Relaxed structures from a DFT study of Bi on P's site at the P core of the 30° Shockley partial in InP (F-43m)

They can include metastable forms and reference structures, such as a clean host or a free molecule. Learned potentials proposed many of the starting structures, and made any amorphous part.

The defect in the dipole's cell (BiIn288P287, charge +2), relaxed in r2SCAN:
576
Lattice="22.3452 -20.4671 0.9988 21.172 20.4671 -0.9253 0 0 16.707" pbc="T T T"
P 13.013 9.796 -0.399
P 27.517 9.768 -0.251
In 15.441 10.628 -0.273
In 29.92 10.609 -0.328
P 15.468 13.193 -0.252
P 17.899 6.389 -0.221
P 25.145 6.368 -0.185
In 20.315 7.226 -0.186
In 27.545 7.219 -0.248
P 20.287 9.782 -0.206
In 22.7 10.627 -0.201
P 22.703 13.183 -0.166
In 17.893 14.036 -0.174
In 25.11 14.032 -0.201
P 22.813 2.964 -0.097
In 17.972 3.837 -0.148
In 25.211 3.817 -0.124
P 17.96 16.598 -0.082
P 25.137 16.59 -0.117
In 20.388 17.464 -0.06
In 15.87 0.443 0.042
In 22.951 0.413 0.042
P 13.535 -0.48 0.146
In 20.706 -2.983 0.177
In 28.003 -2.997 0.249
In 13.547 -3.035 0.294
P 30.528 -7.233 0.4
P 32.969 -3.757 0.377
In 11.183 -6.568 0.481
In 32.947 -6.35 0.491
P 11.224 -4.053 0.485
P 8.758 -7.325 0.641
In 6.357 -3.011 0.732
In 35.419 -3.023 0.809
P 6.399 -0.447 0.933
In 4.068 0.478 0.999
P 42.927 -0.443 1.114
P 35.722 -0.459 1.18
In 40.546 0.433 1.172
P 4.414 3.014 1.245
In 6.861 3.868 1.344
P 6.921 6.417 1.437
In 35.995 3.933 1.47
P 35.984 6.463 1.54
In 33.556 0.671 1.58
In 9.366 7.21 1.629
P 10.011 -0.654 1.701
P 11.908 2.924 1.733
P 33.575 3.15 1.694
In 31.153 7.271 1.719
P 31.147 9.808 1.744
In 11.798 10.661 1.672
P 14.252 6.385 1.771
P 28.765 6.393 1.839
P 16.658 9.787 1.826
In 26.312 10.625 1.842
In 14.316 3.828 1.854
In 28.797 3.847 1.882
P 21.527 6.377 1.91
In 16.675 7.228 1.858
In 23.934 7.225 1.9
P 23.906 9.778 1.885
In 19.079 10.629 1.882
P 19.097 13.189 1.914
P 26.309 13.179 1.874
In 21.513 14.041 1.932
P 19.189 2.976 1.961
P 26.422 2.965 1.972
In 21.597 3.824 1.978
P 21.57 16.6 2.02
In 23.982 17.47 1.996
P 24.194 -0.442 2.13
P 31.392 -0.437 2.097
In 19.358 0.428 2.141
In 26.588 0.416 2.107
In 21.946 -16.611 2.247
P 16.963 -0.428 2.188
In 12.276 0.414 2.16
P 19.532 -17.477 2.288
P 22.01 -14.054 2.335
In 24.426 -13.197 2.349
In 22 -6.388 2.343
P 21.935 -3.834 2.27
In 17.108 -2.98 2.3
In 24.346 -2.994 2.282
In 17.225 -13.174 2.385
P 17.21 -10.627 2.42
P 24.448 -10.639 2.378
In 19.621 -9.784 2.373
In 26.871 -9.804 2.422
P 19.589 -7.232 2.358
P 26.864 -7.24 2.393
In 14.761 -6.405 2.445
P 14.716 -3.851 2.403
P 29.253 -3.83 2.373
In 31.682 -2.997 2.428
In 29.286 -6.4 2.47
In 9.978 -3.126 2.489
P 31.729 -10.682 2.571
In 12.383 -9.821 2.56
P 12.368 -7.276 2.601
P 34.163 -7.226 2.609
In 7.539 -6.447 2.715
In 36.598 -6.418 2.826
P 7.569 -3.898 2.77
In 7.845 0.419 2.844
P 36.648 -3.845 2.909
In 39.096 -3.013 3.005
P 2.966 -0.437 3.098
P 39.291 -0.449 3.227
In 0.582 0.438 3.156
In 36.938 0.481 3.3
P 8.145 2.928 3.392
P 37.107 3.02 3.555
P 10.59 6.311 3.736
In 34.789 7.271 3.655
In 10.602 3.727 3.756
In 32.33 3.935 3.804
P 32.373 6.458 3.795
In 13.007 7.209 3.841
P 13.01 9.784 3.779
In 29.928 10.651 3.83
In 27.548 7.242 3.928
P 27.527 9.792 3.922
In 15.434 10.631 3.904
P 15.458 13.2 3.925
P 15.54 2.971 3.978
P 29.994 2.998 3.987
In 17.963 3.819 4.035
P 17.894 6.376 3.958
P 25.151 6.38 3.987
In 20.311 7.223 3.993
P 20.291 9.78 3.971
In 22.704 10.631 3.977
P 22.719 13.19 4.01
In 17.886 14.037 4.001
In 25.127 14.049 3.976
P 22.816 2.969 4.074
In 25.209 3.828 4.051
P 17.944 16.599 4.092
P 25.192 16.61 4.056
In 20.37 17.461 4.114
P 27.786 -0.455 4.222
P 20.593 -0.438 4.215
In 15.691 0.427 4.243
In 22.98 0.42 4.203
In 30.142 0.465 4.161
P 23.133 -17.473 4.332
In 25.558 -16.611 4.342
In 18.356 -16.601 4.387
P 25.629 -14.053 4.438
In 20.809 -13.195 4.427
P 23.212 -7.234 4.441
In 18.384 -6.393 4.45
P 18.323 -3.84 4.382
P 25.575 -3.84 4.39
In 20.724 -2.989 4.352
In 27.994 -3.007 4.438
P 13.262 -0.442 4.369
P 18.395 -14.047 4.468
In 28.05 -13.2 4.515
P 20.817 -10.639 4.462
P 28.087 -10.64 4.527
In 16.009 -9.797 4.522
In 23.232 -9.791 4.461
P 15.982 -7.249 4.516
In 25.631 -6.399 4.469
In 13.493 -2.993 4.474
P 13.608 -10.661 4.615
In 30.516 -9.809 4.64
P 30.525 -7.232 4.582
P 32.971 -3.768 4.578
In 11.127 -6.379 4.666
In 32.948 -6.362 4.676
P 11.083 -3.796 4.684
P 8.743 -7.268 4.792
In 6.441 -3.017 4.898
In 35.419 -3.012 4.999
P 6.72 -0.456 4.988
In 4.283 0.426 5.136
P 42.86 -0.444 5.276
In 40.478 0.437 5.341
P 35.69 -0.443 5.366
P 4.45 2.981 5.413
In 6.891 3.815 5.472
P 6.933 6.379 5.59
In 35.986 3.93 5.68
P 35.979 6.462 5.741
In 9.366 7.199 5.794
In 11.798 10.657 5.849
In 33.533 0.673 5.892
P 11.856 2.889 5.929
P 33.562 3.155 5.896
In 31.145 7.278 5.89
P 31.143 9.814 5.896
In 14.286 3.796 6.039
P 14.237 6.361 5.952
P 28.757 6.397 6.01
In 16.663 7.216 6.032
P 16.653 9.778 5.998
In 26.311 10.62 6.019
P 19.199 2.975 6.136
P 26.407 2.964 6.146
In 28.78 3.853 6.078
P 21.531 6.375 6.086
In 23.938 7.221 6.077
P 23.906 9.774 6.062
In 19.075 10.625 6.055
P 19.097 13.186 6.084
P 26.303 13.172 6.056
In 21.513 14.041 6.101
In 21.605 3.822 6.156
P 21.574 16.601 6.182
In 23.986 17.479 6.152
P 31.362 -0.451 6.283
P 16.99 -0.438 6.289
P 24.16 -0.449 6.312
In 19.379 0.426 6.279
In 26.544 0.415 6.287
In 21.933 -16.611 6.424
P 19.516 -17.478 6.466
P 22 -14.055 6.51
In 24.416 -13.198 6.521
P 19.584 -7.233 6.545
In 21.995 -6.391 6.526
P 14.72 -3.86 6.537
P 21.928 -3.837 6.456
In 17.111 -2.989 6.46
In 24.338 -2.999 6.464
In 12.136 0.402 6.542
In 17.219 -13.174 6.573
P 17.206 -10.627 6.61
P 24.443 -10.641 6.551
In 19.616 -9.786 6.557
In 26.862 -9.794 6.603
P 26.858 -7.235 6.572
In 14.767 -6.413 6.603
P 29.245 -3.834 6.558
In 31.674 -3.007 6.629
P 31.729 -10.691 6.744
In 12.384 -9.829 6.699
P 12.372 -7.286 6.696
In 29.282 -6.403 6.654
P 34.162 -7.232 6.791
In 7.534 -6.463 6.898
In 9.942 -3.124 6.893
In 36.592 -6.406 7.007
P 7.54 -3.918 6.987
P 36.635 -3.834 7.102
In 39.085 -3.009 7.184
P 2.994 -0.425 7.19
In 7.695 0.438 7.177
In 0.598 0.436 7.264
P 39.262 -0.447 7.41
In 36.894 0.463 7.541
P 8.101 2.956 7.584
P 9.963 -0.64 7.656
P 37.098 3.008 7.751
In 34.768 7.299 7.849
In 10.571 3.739 7.946
P 10.58 6.319 7.913
In 32.323 3.95 8.015
P 32.355 6.48 7.97
In 13.001 7.209 8.018
P 13.008 9.784 7.956
In 29.92 10.608 7.998
P 15.566 2.976 8.149
P 17.901 6.387 8.131
In 27.544 7.219 8.113
P 20.288 9.781 8.147
P 27.517 9.767 8.098
In 15.435 10.628 8.076
P 15.463 13.195 8.093
P 29.984 2.999 8.157
In 17.976 3.836 8.206
In 25.21 3.814 8.24
P 25.145 6.366 8.167
In 20.318 7.225 8.168
In 22.7 10.626 8.153
P 22.703 13.182 8.186
In 17.89 14.036 8.172
In 25.11 14.032 8.154
P 25.136 16.59 8.231
In 30.097 0.459 8.33
P 22.812 2.962 8.257
P 17.957 16.596 8.257
In 20.383 17.464 8.282
P 27.741 -0.455 8.381
P 20.548 -0.433 8.405
In 15.88 0.443 8.391
In 22.95 0.411 8.392
P 23.138 -17.477 8.495
In 25.565 -16.616 8.498
In 20.705 -2.985 8.533
P 13.545 -0.479 8.482
In 18.338 -16.607 8.569
P 18.394 -14.054 8.648
P 25.63 -14.058 8.599
In 20.805 -13.2 8.607
P 20.818 -10.645 8.64
In 23.231 -9.796 8.638
P 23.211 -7.241 8.618
In 18.368 -6.386 8.632
P 18.3 -3.831 8.566
P 25.568 -3.846 8.568
In 13.554 -3.034 8.645
In 27.982 -3.001 8.619
In 28.055 -13.21 8.663
P 28.087 -10.648 8.693
In 15.992 -9.785 8.705
P 15.959 -7.233 8.702
In 25.627 -6.402 8.651
P 13.58 -10.621 8.801
In 30.517 -9.814 8.813
P 30.526 -7.238 8.759
In 11.187 -6.571 8.832
P 11.231 -4.055 8.842
P 32.978 -3.767 8.761
P 8.758 -7.326 8.945
In 32.947 -6.354 8.856
In 6.355 -3.009 9.075
In 35.42 -2.938 9.192
P 6.409 -0.442 9.164
In 4.077 0.473 9.344
P 42.912 -0.441 9.417
In 40.526 0.43 9.483
P 35.589 -0.39 9.573
P 4.413 3.009 9.6
In 6.856 3.872 9.639
P 6.92 6.419 9.768
P 10.031 -0.658 9.887
In 35.928 3.9 9.866
P 35.976 6.443 9.909
In 9.366 7.205 9.975
In 11.798 10.661 10.026
P 11.902 2.922 10.078
P 33.525 3.125 10.054
P 14.249 6.381 10.124
In 31.142 7.294 10.074
P 31.137 9.83 10.086
In 14.312 3.824 10.203
P 28.764 6.384 10.195
In 16.672 7.225 10.207
P 16.654 9.784 10.174
P 23.902 9.767 10.238
In 19.074 10.627 10.232
In 26.309 10.61 10.195
P 26.303 13.161 10.225
P 19.188 2.972 10.317
P 26.426 2.963 10.332
In 21.598 3.816 10.337
In 28.813 3.832 10.279
P 21.526 6.37 10.264
In 23.935 7.214 10.256
P 19.089 13.186 10.263
In 21.504 14.038 10.28
In 23.972 17.464 10.34
P 31.26 -0.465 10.389
P 21.559 16.597 10.366
P 16.955 -0.426 10.547
P 24.171 -0.448 10.488
In 12.273 0.412 10.484
In 19.356 0.425 10.5
In 26.559 0.412 10.471
P 19.523 -17.483 10.635
In 21.936 -16.615 10.593
P 21.927 -3.839 10.626
In 24.336 -2.999 10.64
P 22.005 -14.06 10.684
In 17.209 -13.183 10.748
In 24.421 -13.203 10.689
P 24.443 -10.647 10.726
In 19.615 -9.79 10.73
P 26.853 -7.252 10.748
P 19.585 -7.237 10.715
In 21.995 -6.393 10.7
P 29.227 -3.851 10.731
In 17.104 -2.979 10.658
In 33.5 0.66 10.687
P 17.206 -10.634 10.778
In 26.865 -9.811 10.777
In 14.754 -6.397 10.802
In 29.273 -6.412 10.827
P 14.708 -3.842 10.765
In 9.951 -3.109 10.82
In 31.641 -2.973 10.775
P 31.73 -10.686 10.922
In 12.377 -9.809 10.921
In 7.977 0.535 10.93
P 12.358 -7.262 10.964
P 34.166 -7.228 10.967
In 7.547 -6.504 11.035
P 7.568 -3.966 11.078
In 36.6 -6.409 11.173
P 36.661 -3.844 11.255
In 39.109 -3.013 11.354
P 2.925 -0.439 11.42
In 0.548 0.436 11.471
P 39.356 -0.461 11.564
In 36.975 0.382 11.648
P 8.16 2.994 11.695
P 37.102 2.96 11.906
In 34.78 7.281 12.012
In 10.613 3.752 12.103
P 10.597 6.329 12.088
P 13.013 9.789 12.133
In 32.381 3.989 12.174
P 32.355 6.511 12.155
In 13.014 7.217 12.196
In 29.928 10.648 12.188
P 15.528 2.968 12.331
P 30.044 2.964 12.342
P 17.886 6.369 12.309
P 25.154 6.373 12.344
In 20.304 7.211 12.346
In 27.554 7.233 12.285
P 20.276 9.767 12.324
P 27.527 9.784 12.277
In 15.438 10.631 12.254
In 22.689 10.607 12.329
P 15.462 13.195 12.27
In 25.094 13.991 12.329
P 22.82 2.966 12.434
In 17.953 3.812 12.389
In 25.217 3.82 12.413
P 22.686 13.161 12.362
In 17.887 14.035 12.355
P 25.127 16.542 12.407
P 17.949 16.594 12.446
In 30.127 0.391 12.522
In 20.371 17.462 12.467
P 27.745 -0.458 12.585
P 20.591 -0.439 12.577
In 15.66 0.423 12.596
In 22.982 0.417 12.571
P 23.126 -17.475 12.676
In 18.324 -16.62 12.734
In 25.544 -16.592 12.682
P 25.563 -3.851 12.745
P 18.32 -3.839 12.739
In 20.721 -2.99 12.71
P 13.216 -0.43 12.727
P 18.396 -14.062 12.819
P 25.627 -14.039 12.781
In 20.806 -13.204 12.779
P 20.816 -10.647 12.815
In 23.23 -9.798 12.813
P 23.208 -7.242 12.794
In 18.381 -6.391 12.805
In 25.626 -6.407 12.825
In 13.469 -2.981 12.829
In 27.977 -3.004 12.791
In 28.056 -13.208 12.86
P 28.092 -10.645 12.877
In 16.008 -9.791 12.877
P 15.978 -7.243 12.871
P 30.534 -7.229 12.931
P 32.99 -3.738 12.911
P 13.608 -10.65 12.972
In 30.52 -9.805 12.991
In 11.107 -6.348 13.022
In 32.951 -6.329 13.022
P 11.045 -3.753 13.041
P 8.734 -7.272 13.146
In 6.405 -3.274 13.241
Bi 6.827 -0.477 13.315
In 35.458 -2.986 13.352
In 4.137 0.484 13.491
In 33.601 0.654 13.494
P 42.888 -0.444 13.628
In 40.51 0.43 13.687
P 35.845 -0.478 13.784
P 4.412 3.022 13.769
In 6.881 3.794 13.81
P 6.934 6.367 13.939
In 35.966 3.912 14.006
P 35.99 6.451 14.082
In 9.364 7.203 14.146
P 33.584 3.101 14.226
In 11.796 10.664 14.199
P 11.841 2.891 14.29
P 14.236 6.359 14.307
In 31.142 7.296 14.256
P 31.137 9.831 14.268
In 14.276 3.792 14.394
In 28.817 3.832 14.403
P 21.527 6.371 14.439
P 28.764 6.386 14.368
In 16.661 7.213 14.385
In 23.935 7.214 14.43
P 16.651 9.776 14.352
P 23.9 9.766 14.416
In 19.072 10.622 14.41
In 26.307 10.606 14.374
P 19.091 13.183 14.442
P 26.297 13.155 14.411
P 19.192 2.973 14.49
P 26.429 2.965 14.507
In 21.6 3.818 14.509
In 21.506 14.038 14.459
P 21.567 16.599 14.541
In 23.981 17.471 14.513
P 16.973 -0.437 14.641
P 31.499 -0.38 14.602
In 19.366 0.424 14.634
P 24.174 -0.446 14.682
In 26.562 0.415 14.662
P 19.52 -17.481 14.808
In 21.932 -16.612 14.772
P 21.931 -3.837 14.811
In 17.101 -2.987 14.812
In 24.341 -2.997 14.819
P 22.006 -14.056 14.861
In 17.222 -13.177 14.918
In 24.42 -13.193 14.872
P 24.448 -10.636 14.904
In 19.62 -9.786 14.909
P 19.587 -7.233 14.897
P 26.867 -7.237 14.923
In 21.998 -6.391 14.88
P 14.707 -3.853 14.886
P 29.262 -3.823 14.896
In 31.677 -2.921 14.931
In 12.1 0.405 14.936
P 17.211 -10.629 14.96
In 12.378 -9.815 15.048
In 26.871 -9.798 14.956
P 12.36 -7.271 15.044
In 14.759 -6.405 14.955
In 29.29 -6.39 14.997
P 31.729 -10.687 15.097
P 34.163 -7.225 15.136
In 7.542 -6.516 15.284
In 9.904 -3.089 15.273
In 36.602 -6.427 15.358
P 7.537 -3.982 15.377
P 36.663 -3.864 15.445
In 39.104 -3.01 15.542
P 2.961 -0.429 15.571
In 0.575 0.437 15.646
P 39.354 -0.457 15.787
In 36.999 0.462 15.845
In 7.761 0.566 15.774
P 8.115 3.067 15.973
P 37.125 3.007 16.079
P 9.953 -0.631 16.17
In 34.776 7.302 16.173
In 10.596 3.778 16.316
In 32.362 3.936 16.288
P 10.589 6.349 16.27
P 32.369 6.469 16.323
In 13.011 7.225 16.371
P 15.561 2.975 16.503
P 30.018 3.001 16.512
In 30.191 0.458 16.629
P 27.82 -0.444 16.747
P 20.549 -0.432 16.757
P 23.133 -17.473 16.852
In 18.359 -16.605 16.915
In 25.552 -16.59 16.864
P 18.3 -3.83 16.914
P 25.585 -3.838 16.92
P 18.405 -14.051 16.996
P 25.629 -14.038 16.961
In 20.816 -13.196 16.958
In 28.065 -13.224 17.022
P 28.093 -10.656 17.05
P 20.825 -10.641 16.992
In 23.239 -9.792 16.992
P 15.961 -7.232 17.048
P 23.221 -7.236 16.971
In 18.369 -6.385 16.981
In 25.638 -6.396 16.999
P 13.583 -10.618 17.143
In 15.995 -9.784 17.05
In 30.518 -9.81 17.166
